Simulation summary

Ga5Al3Sb4As4 [Amm2]
functional: r2SCAN
lattice constant a: 4.182 Å
lattice constant b: 16.72 Å
lattice constant c: 11.83 Å
density: 4.883 g/cm³
mean distance to the nearest neighbour: 2.529 Å
shortest distance from Sb to its first shell of neighbours: 2.614 Å